Computed values

Q: What does rVV10 give for C10H6Se2 in P-1?
A: The conduction-band effective mass is 1.33 m_0.

Task: estimate the GGA-PBEsol result for BaLa2O4 in Cmcm.
Answer: conduction-band effective mass 0.75 m_0

Task: estimate the GLLB-SC result for CuCNS in P6_3mc ([1-100] axis strained uniaxially by -0.8%) (remark: doubtful).
Answer: conduction-band effective mass 0.83 m_0

Task: estimate the DFT-LDA result for C6Cl2N2S4 in P2_1/c.
Answer: conduction-band effective mass 1.62 m_0

Task: estimate the r²SCAN result for KLaSSe in R3m.
Answer: conduction-band effective mass 0.68 m_0

Task: estimate the GGA-PBEsol result for hexagonal LiO in P63/mmc (+0.75% uniaxial strain along [1-100]).
Answer: conduction-band effective mass 0.90 m_0

Task: estimate the TASK result for Sr3Pb5O8 in I4mm.
Answer: conduction-band effective mass 0.84 m_0

Q: What does r2SCAN+D3(BJ) give for MgCdPb2O4 in Pmm2 (in the unit cell of MgCdSn2O4) (remark: doubtful)?
A: The conduction-band effective mass is 0.48 m_0.

Q: What does vdW-DF3-opt1 give for spinel ZnGa2O4 in Fd-3m (-0.8% uniaxial strain along [001])?
A: The conduction-band effective mass is 0.23 m_0.

Q: What does r2SCAN+D3(BJ) give for C8H9NOTe in P-1 (external pressure of 1.5 GPa)?
A: The conduction-band effective mass is 2.38 m_0.

Q: What does r2SCAN+D3(BJ) give for ZrTeS4 in P2/m (remark: doubtful)?
A: The conduction-band effective mass is 0.51 m_0.

Q: What does LAK give for GaBr2 in C2/m?
A: The conduction-band effective mass is 0.42 m_0.

Task: estimate the r²SCAN result for Mg3Cd2HgTe6 in Cm (+1.5% uniaxial strain along [100]).
Answer: conduction-band effective mass 0.14 m_0

Q: What does rev-vdW-DF2 give for Mo2S2SeTe in P3m1 ((0001) in-plane biaxial strain of -3%)?
A: The conduction-band effective mass is 0.49 m_0.

Q: What does MGGAC give for Pb3S2Te in P6_3mc?
A: The conduction-band effective mass is 1.09 m_0.

Q: What does GGA-PBEsol give for Cs2AuBi in Cmcm ((100) in-plane biaxial strain of +1.5%)?
A: The conduction-band effective mass is 0.21 m_0.

Task: estimate the SG4 result for ZrTi3O8 in Pm ([010] axis strained uniaxially by +2.4%).
Answer: conduction-band effective mass 2.87 m_0

Q: What does r2SCAN+D3(BJ) give for ZrS3 in P2_1/m (ε = -2.25% along [001], all other strain components zero) (remark: doubtful: the result may have an error that comes from the set-up or the analysis)?
A: The conduction-band effective mass is 0.82 m_0.

Task: estimate the GGA-PBEsol result for Hg3Zn2S5 in I-4m2 ([001] axis strained uniaxially by +0.5%) (remark: doubtful: the gap is so narrow that the bands may be inverted).
Answer: conduction-band effective mass 0.04 m_0

Q: What does r²SCAN give for FeGa3 in P4_2/mnm (strained +6.75% in shear between [100] and [001])?
A: The conduction-band effective mass is 0.99 m_0.

Q: What does WC give for Sr5PbSe6 in P-31m (remark: doubtful)?
A: The conduction-band effective mass is 1.41 m_0.

Q: What does GGA-PBEsol give for SrPb2SnTe3S in Pm ([100] axis strained uniaxially by -1%) (remark: doubtful)?
A: The conduction-band effective mass is 0.20 m_0.

Task: estimate the DFT-LDA result for AgAlSiTe4 in I-4 ([001] axis strained uniaxially by +0.8%).
Answer: conduction-band effective mass 0.49 m_0

Task: estimate the GGA-PBEsol result for MgZn4O5 in Immm ((001) in-plane biaxial strain of -1%).
Answer: conduction-band effective mass 0.21 m_0